First-principles data

orthorhombic Co$_7$Ni$_8$Ga (#25) by r2SCAN meta-GGA => shear modulus μ 85 GPa, Young's modulus (Y) 224 GPa
Pd4Ag3Zn (R-3m) by DFT (PBEsol) => net magnetic moment μ 0.00 μ_B/atom
rhombohedral K$_4$CaI$_6$ (#167) by HSE06 hybrid DFT => calculated smallest valence-to-conduction band separation at the same k-point 4.89 eV
orthorhombic ordered Ge$_{0.125}$Si$_{0.875}$C (#25), carriers: both by PBEsol, with the gap widened to HSE06's => ε$_∞$ (scissor-corrected to the HSE06 gap) 6.5, static dielectric constant ε$_0$ with a scissor correction to the HSE06 gap 9.8
rhombohedral Sc$_5$Ti$_3$N$_8$ (#166) by r2SCAN meta-GGA => heat of formation -2.09 eV/atom
Sr3RuO5 (P4/mmm) by r2SCAN meta-GGA => bulk modulus K 130 GPa
KTmO2 (R-3m) by HSE06 hybrid DFT (remark: 4f levels left out) => calculated smallest valence-to-conduction band separation at the same k-point 5.66 eV
trigonal BeHfN$_2$ (01$\bar{1}$2) surface (#156) by r2SCAN meta-GGA => E$_{surf}$ 1.45 J m-2
tetragonal Mg$_3$VS$_4$ (#139) by HSE06 hybrid DFT => calculated smallest valence-to-conduction band separation at the same k-point 3.06 eV
cubic TiNi$_3$H (#221) by G₀W₀@r²SCAN => inelastic lifetime τ of 2 eV electrons in the G0W0 approximation 1.9 fs, single-shot GW inelastic MFP of excited electrons at 2 eV 0.7 nm, single-shot GW inelastic MFP of excited electrons at 5 eV 0.9 nm, quasihole lifetime at 2 eV from one-shot GW 7.0 fs, hole IMFP at 2 eV (G0W0) 1.2 nm
Ta5W4B2 (P4/mbm) by r2SCAN meta-GGA => heat of formation -0.22 eV/atom
tetragonal TiTaVO$_6$ (#113) by r2SCAN meta-GGA => atomic volume 10.8 Å^3/atom
tetragonal ordered Cd$_{0.5}$Zn$_{0.5}$Se (#122), temperature: 300 by Boltzmann equation in the hybrid HSE06 => average lattice thermal conductivity at room temperature (HSE06) 6.6 W/mK, lowest directional lattice thermal conductivity at room temperature from the Boltzmann transport equation with HSE06 6.39 W/mK, ratio of maximum to minimum directional lattice thermal conductivity at room temperature from the Boltzmann transport equation with HSE06 1.06, mean relative phonon linewidth at room temperature (BTE, HSE06) 1.61 %, ratio of coherences' conductivity κ$_C$ to total lattice thermal conductivity at room temperature (Boltzmann equation, HSE06) 2.02 %
orthorhombic RbTiTaO$_5$ (#62) by HSE06+D3 => calculated smallest valence-to-conduction band separation at the same k-point 4.96 eV, calculated band gap including spin-orbit coupling 4.85 eV, mass density 5.77 g/cm3, signed distance to the hull of all other phases (positive above) -10 meV/atom
hexagonal MgHf$_3$B$_8$ (#191) by r2SCAN meta-GGA => bulk modulus K 218 GPa
trigonal Al$_3$Se$_4$ (#164) by r²SCAN+rVV10, for the best-conducting or the mean polarisation => photon energy at which the interband ε$_2$ reaches 1 for the best-conducting or the mean polarization 0.95 eV, E$_{pl}$ of the lowest plasmon mode (best-conducting or average polarization) 1.57 eV
tetragonal Rb$_2$ZrAs$_2$ (#132) by r²SCAN, of the electrons alone, at long wavelengths => n$_{max}$ − n$_{min}$ 1.123, refractive index 2.505
orthorhombic Cu$_3$Pd$_2$PtO$_6$ (#53), temperature: 300 by Boltzmann equation in r²SCAN (remark: without scattering by spins) => isotropic average of the lattice thermal conductivity at room temperature at the r2SCAN level 42.9 W/mK, κ$_{lat}$ along the lowest-conductivity axis (T = 300 K, BTE, r²SCAN) 29.63 W/mK, κ$_L$,max/κ$_L$,min at room temperature (r2SCAN, BTE) 1.71
orthorhombic GeWO$_4$ (#33) by r²SCANh => ion-clamped dielectric constant 5.67, lowest optical phonon frequency ω$_{opt}$(Γ) 50 1/cm, highest phonon frequency at Γ with the non-analytical term correction 1015 1/cm
ZnGeN2 (P-4m2) by HSEsol => calculated smallest valence-to-conduction band separation at the same k-point 2.62 eV, mass density 6.25 g/cm3, signed distance to the hull of all other phases (positive above) 52 meV/atom [expt.: ZnGeN2 (orthorhombic, Pna21): band gap = 3.3 eV (direct)]
hexagonal NbRhGe (#189) by Boltzmann equation in r²SCAN+rVV10 => off-diagonal fraction κ$_{OD}$/κ$_L$ at room temperature (BTE, r2SCAN) 5.87 %, r2SCAN BTE mode-averaged phonon linewidth normalized by frequency at room temperature 1.61 %
triclinic HfSn(BO$_3$)$_2$ (#2) by r2SCAN meta-GGA => atomic volume 12.3 Å^3/atom
orthorhombic LiLuTi$_2$O$_6$ (#26), wavelength: 589 by HSE06 with independent particles, at long wavelengths => independent-particle refractive index n(λ → ∞) from the HSE06 band structure 2.11, HSE06 independent-particle birefringence in the long-wavelength limit 0.070
InTaF6 (R-3) by HSE06 hybrid DFT => calculated smallest valence-to-conduction band separation at the same k-point 4.56 eV, calculated band gap including spin-orbit coupling 4.45 eV
Ca3Be3Te2O12 (Ia-3d) by r2SCAN meta-GGA => mass density 4.65 g/cm3, signed distance to the hull of all other phases (positive above) -6 meV/atom, cohesive energy 5.26 eV/atom
orthorhombic TaW (131) surface (#65) by r2SCAN meta-GGA => E$_{surf}$ 3.07 J m-2
sulvanite-type Cu3TaSe4 (P-43m), temperature: 900, bands: hse06, carriers: electrons, doping: 19 by strained cells' stresses (r²SCAN) => AMSET input longitudinal modulus 70 GPa
Pb2ZrTiO6 (I4mm) by HSE06 hybrid DFT => calculated smallest valence-to-conduction band separation at the same k-point 3.87 eV
Bi3SbO7 (P-1) by r2SCAN meta-GGA => net magnetic moment μ 0.00 μ_B/atom
L21 Mn$_2$TiSi by DFT (PBEsol) => lowest principal resistivity ρ$_{min}$ at room temperature (phonon scattering only) 22.51 micro-ohm cm
γ-SeO2 (Pmc21) by DD-RSH-CAM with spin-orbit coupling => calculated band gap 6.53 eV
rhombohedral Li$_6$Mg$_2$SnSe$_6$ (#148) by r2SCAN meta-GGA => atomic volume 19.9 Å^3/atom